Calculated properties

RPBE run on one W adatom on the Cu(110) surface biaxially compressed by 3% (remark: the same calculation in r2SCAN+rVV10 missed its lab check on metal adatoms; the adatom is metastable, as it's lower once it enters or rearranges the surface; the adatom is partly embedded, or the surface buckles under it) finished: adsorption energy referenced to the isolated gas-phase atom (negative if bound) = -4.028 eV
rev-vdW-DF2//r2SCAN+rVV10 run on (10-14) MnCl2 surface, reaction Mn(OiPr)* + Cl* + iPrOH(g) → Mn(OiPr)2* + HCl(g) at a top Mn atom (originally bonded to 5 Cl), 1.58 nm² slab cell (remark: not checked against measurements) finished: reaction energy of the ligand's uptake = 0.47 eV